DFT results

## rhombohedral GaAl3P3Bi [R3m]
DFT-LDA results
formation energy per atom: -0.30 eV/atom

## double perovskite Sr2InSbO6, neutral Sr antisite on the Sb site, 40-atom cell, from the pure elements
HSE06 hybrid DFT results
remark: doubtful: it includes the strain energy of another functional's geometry
ΔE_f: 6.86 eV

## orthorhombic MgZnO2 [Pna21]
MACE-MPA-0 (machine-learned potential) results
formation energy per atom: -2.18 eV/atom

## orthorhombic HgZnS2 [Pmc21]
r2SCAN meta-GGA results
hole effective mass m_h* harmonically averaged over directions: 0.308 m0